DFT results

amorphous mixed oxide of indium, gallium and zinc in the atomic proportions 1:1:2, O atom (bonded to 2 In and 1 Ga; 3.99 Å from the defect) at an O vacancy holding one H (charge -1; as H on metal; the missing O was bonded to 1 In and 2 Zn; nearest metals Zn at 1.6 Å, Zn at 1.9 Å, In at 2.0 Å, Zn at 3.0 Å and Zn at 3.1 Å) | LAK on r2SCAN geometries (remark: such values missed their lab check; a learned potential made the glass; it may ionize in a larger cell; metals trap two of the electrons, and in HSE06 such forms are almost never as stable as charge +1) | C_Q (e²qQ/h) of ¹⁷O 4.69 MHz
gaseous BEt | PBE0-D3(BJ) | electric dipole moment 3.06 D | HOMO energy, E_HOMO -6.04 eV | calculated E_gap (HOMO-LUMO) 4.55 eV | zero-point vibrational correction 169.0 kJ/mol | standard molar entropy at 298 K 271 J/(mol K) | harmonic frequency of the strongest IR band 1296 1/cm
silicon (100)-(2×1) with a single chlorine on each dimer atom, etch step (*Ge)2(*GeCl)SiCl + HCl(g) → (*Ge)2SiCl2 + *GeHCl (HCl breaking the Si-Ge dimer bond; Ge in place of three of the site's Si neighbours), surface unit cell of 1.18 nm² | ωB97M-V//r2SCAN+rVV10 (remark: r2SCAN+rVV10 missed its lab check on barriers) | activation energy from the adsorbed state 1.96 eV | relative energy of the transition state, with the separated reactants as zero 1.79 eV | energy barrier for the back reaction 1.78 eV
the gas-phase reaction SiH3(vinyl) → SiH4 + C2H2 | CCSD(T)//PBE0-D3(BJ) (remark: not checked against measurements) | one-step activation enthalpy at 298 K 394.6 kJ/mol
otherwise clean Si0.5Ge0.5(001)-2×1, strained to the lattice of Si (−2.0%), reaction PH* → P* + H* (decomposition of an adsorbed fragment; the group's H moves to a surface Si atom that is two bonds from its site) bridging the two atoms of one dimer (Si and Si), 2.36 nm² cell | HSE06-D3(BJ)//r2SCAN+rVV10 (remark: not checked against measurements; one random arrangement of the alloy; the path was followed in a higher electronic state) | reaction energy 0.09 eV
gas-phase dissociation HfF4(OMe2) → HfF4 + Me2O | B2GP-PLYP-D3(BJ)//ωB97X-D3(BJ) (remark: not checked against measurements) | bond cleavage energy at 0 K 0.98 eV
gaseous La(OH), name: hydroxolanthanum | ωB97M-V without VV10//ωB97X-D3(BJ) | μ 0.31 D
single Sn-for-Al substitution in the surface plane of RhAl(110) with mixed Al/Rh termination | r2SCAN+rVV10 on rescaled rev-vdW-DF2 geometries (remark: the same calculation in rev-vdW-DF2 missed its lab check on pure metals) | substitutional defect formation energy with chemical potentials from solid α-Sn and solid Al -0.04 eV | solute segregation energy (zero at the corresponding site 4.3 Å deep, negative where this site is more stable) -2.26 eV